DFT results

TiTaPdAu [P4mm] by r2SCAN meta-GGA -> magnitude of CQ(Ta) 874 MHz, highest Ta NQR frequency 187 MHz, electric field gradient (EFG) Vzz at palladium nuclei -7.58 ×10²¹ V/m², Pd-site field-gradient asymmetry parameter 0.00, magnitude of CQ(Pd) 121 MHz, highest Pd NQR frequency 36.3 MHz
Sc2InSn3 [I41/amd] by r2SCAN meta-GGA -> magnitude of CQ(In) 22.9 MHz, highest In NQR frequency 3.82 MHz
alpha-KLuW2O8 by r2SCAN meta-GGA -> magnitude of CQ(Lu) 1459 MHz, highest Lu NQR frequency 313 MHz, electric field gradient (EFG) Vzz at tungsten nuclei 28.7 ×10²¹ V/m², W-site field-gradient asymmetry parameter 0.82
monoclinic PtIn2Bi2Se2 [#12] by r²SCAN+rVV10 -> magnitude of CQ(Bi) 374 MHz, highest Bi NQR frequency 58.7 MHz, electric field gradient (EFG) Vzz at selenium nuclei 6.82 ×10²¹ V/m², Se-site field-gradient asymmetry parameter 0.85
RbGd2CuSe4 [Cmcm] by r²SCAN+rVV10 -> magnitude of CQ(Gd) 53.3 MHz, highest Gd NQR frequency 26.7 MHz, electric field gradient (EFG) Vzz at copper nuclei -2.44 ×10²¹ V/m², Cu-site field-gradient asymmetry parameter 0.90, magnitude of CQ(Cu) 13.0 MHz, highest Cu NQR frequency 7.32 MHz
Ba2GaBi5 [I4mm] by r²SCAN+rVV10 -> magnitude of CQ(Ga) 2.92 MHz, highest Ga NQR frequency 1.46 MHz
tetragonal MgIr4B4 [#86] by r2SCAN meta-GGA -> magnitude of CQ(B) 1.59 MHz, highest B NQR frequency 0.828 MHz
Ca3Ni6Zn2 [Im-3m] by r2SCAN meta-GGA -> magnitude of CQ(Ni) 8.57 MHz, highest Ni NQR frequency 4.43 MHz, electric field gradient (EFG) Vzz at zinc nuclei 9.23 ×10²¹ V/m², Zn-site field-gradient asymmetry parameter 0.00, magnitude of CQ(Zn) 27.2 MHz, highest Zn NQR frequency 8.17 MHz
RbGaPaBr6 [P-31c] by r²SCAN+rVV10 -> magnitude of CQ(Ga) 1.57 MHz, highest Ga NQR frequency 0.787 MHz, electric field gradient (EFG) Vzz at bromine nuclei -6.92 ×10²¹ V/m², Br-site field-gradient asymmetry parameter 0.75, magnitude of CQ(Br) 51.6 MHz, highest Br NQR frequency 28.1 MHz
Re2SCl8 [C2/m] by r²SCAN+rVV10 -> magnitude of CQ(S) 11.7 MHz, highest S NQR frequency 6.14 MHz
tetragonal Ta4VSi3 [#140] by r2SCAN meta-GGA -> magnitude of CQ(V) 7.12 MHz, highest V NQR frequency 1.52 MHz
rhombohedral CaNi2Sb [#166] by r2SCAN meta-GGA -> magnitude of CQ(Ni) 11.1 MHz, highest Ni NQR frequency 5.57 MHz, electric field gradient (EFG) Vzz at antimony nuclei 13.0 ×10²¹ V/m², Sb-site field-gradient asymmetry parameter 0.00, magnitude of CQ(Sb) 171 MHz, highest Sb NQR frequency 51.3 MHz
monoclinic BiAl(PO4)2 [#12] by r2SCAN meta-GGA -> magnitude of CQ(Al) 10.3 MHz, highest Al NQR frequency 3.09 MHz, electric field gradient (EFG) Vzz at phosphorus nuclei -1.92 ×10²¹ V/m², P-site field-gradient asymmetry parameter 0.27
tetragonal Ag2BeGeS4 [#82] by r2SCAN meta-GGA -> magnitude of CQ(Ge) 1.40 MHz, highest Ge NQR frequency 0.233 MHz, electric field gradient (EFG) Vzz at sulfur nuclei 13.1 ×10²¹ V/m², S-site field-gradient asymmetry parameter 0.31, magnitude of CQ(S) 22.0 MHz, highest S NQR frequency 11.2 MHz
hexagonal MnMoSe4 [#187] by r²SCAN+rVV10 -> magnitude of CQ(Mo) 4.16 MHz, highest Mo NQR frequency 1.25 MHz
SrCu2BSe4 [I-42m] by r2SCAN meta-GGA -> magnitude of CQ(Cu) 6.04 MHz, highest Cu NQR frequency 3.02 MHz, electric field gradient (EFG) Vzz at boron nuclei 0.15 ×10²¹ V/m², B-site field-gradient asymmetry parameter 0.00, magnitude of CQ(B) 0.148 MHz, highest B NQR frequency 0.074 MHz
CsNa2Cu3As2 [R-3m] by r2SCAN meta-GGA -> magnitude of CQ(Na) 4.30 MHz, highest Na NQR frequency 2.15 MHz, electric field gradient (EFG) Vzz at copper nuclei -7.59 ×10²¹ V/m², Cu-site field-gradient asymmetry parameter 0.19, magnitude of CQ(Cu) 40.4 MHz, highest Cu NQR frequency 20.3 MHz
tetragonal ScZrGa [#107] by r2SCAN meta-GGA -> magnitude of CQ(Zr) 8.97 MHz, highest Zr NQR frequency 2.69 MHz, electric field gradient (EFG) Vzz at gallium nuclei -5.64 ×10²¹ V/m², Ga-site field-gradient asymmetry parameter 0.00, magnitude of CQ(Ga) 23.3 MHz, highest Ga NQR frequency 11.7 MHz
GdCoTeO6 [P-31c] by r²SCAN+U -> magnitude of CQ(O) 6.14 MHz, highest O NQR frequency 1.66 MHz
orthorhombic Ba2BiSe4 [#55] by r²SCAN+rVV10 -> magnitude of CQ(Bi) 226 MHz, highest Bi NQR frequency 37.7 MHz
CaHfIr2 [P4/mmm] by r2SCAN meta-GGA -> magnitude of CQ(Hf) 220 MHz, highest Hf NQR frequency 47.2 MHz
Ca2CuN2 [I4/mmm] by r2SCAN meta-GGA -> magnitude of CQ(Cu) 66.8 MHz, highest Cu NQR frequency 33.4 MHz, electric field gradient (EFG) Vzz at nitrogen nuclei -0.81 ×10²¹ V/m², N-site field-gradient asymmetry parameter 0.00, magnitude of CQ(N) 0.400 MHz, highest N NQR frequency 0.300 MHz
C11H20AuClN2 [C2/c] by r²SCAN+rVV10 -> magnitude of CQ(Cl) 29.7 MHz, highest Cl NQR frequency 14.9 MHz
monoclinic TlAgCo2Br6 [#15] by r²SCAN+U+rVV10 -> magnitude of CQ(Co) 6.81 MHz, highest Co NQR frequency 1.43 MHz
Ra2SeS [R-3m] by r²SCAN+rVV10 -> magnitude of CQ(S) 0.465 MHz, highest S NQR frequency 0.233 MHz
CaZrB4 [P6/mmm] by r2SCAN meta-GGA -> magnitude of CQ(Zr) 20.9 MHz, highest Zr NQR frequency 6.27 MHz, electric field gradient (EFG) Vzz at boron nuclei 0.55 ×10²¹ V/m², B-site field-gradient asymmetry parameter 0.00, magnitude of CQ(B) 0.544 MHz, highest B NQR frequency 0.272 MHz
Sc4MgZn [P4/mmm] by r2SCAN meta-GGA -> magnitude of CQ(Zn) 2.90 MHz, highest Zn NQR frequency 0.870 MHz
triclinic ZnVP2O7 [#2] by r²SCAN+U -> magnitude of CQ(V) 5.32 MHz, highest V NQR frequency 1.07 MHz
trigonal CdGa2Br2Cl6 [#147] by r²SCAN+rVV10 -> magnitude of CQ(Cl) 33.3 MHz, highest Cl NQR frequency 17.4 MHz
tetragonal VPtAl2 [#123] by r2SCAN meta-GGA -> magnitude of CQ(Al) 2.67 MHz, highest Al NQR frequency 0.788 MHz
CoHfF6 [C2/m] by r²SCAN+U+rVV10 -> magnitude of CQ(Hf) 1760 MHz, highest Hf NQR frequency 342 MHz
trigonal Rb2LiCoH6 [#164] by r2SCAN meta-GGA -> magnitude of CQ(Li) 0.330 MHz, highest Li NQR frequency 0.165 MHz, electric field gradient (EFG) Vzz at cobalt nuclei 0.64 ×10²¹ V/m², Co-site field-gradient asymmetry parameter 0.00, magnitude of CQ(Co) 6.53 MHz, highest Co NQR frequency 1.40 MHz